Calculated properties

* orthorhombic CuAsSe (space group Pnma), point defect Si_As, 1 in 8: HSE06 mean density of states in a window of roughly ±0.4 eV centred on EF 0.154 states/eV per atom
* tetragonal CaPdRuGe2 (space group I-4m2), neutral point defect Vac_Ca, 25-atom cell: HSE06 mean density of states in a window of roughly ±0.4 eV centred on EF 0.309 states/eV per atom
* hexagonal TiNbCN (space group P-6m2), neutral point defect Vac_N (next to 5 Ti), 36-atom cell: r²SCAN mean density of states in a window of roughly ±0.4 eV centred on EF 0.454 states/eV per atom
* monoclinic Zr5C4N (space group C2/m): LDA mean density of states in a window of roughly ±0.4 eV centred on EF 0.182 states/eV per atom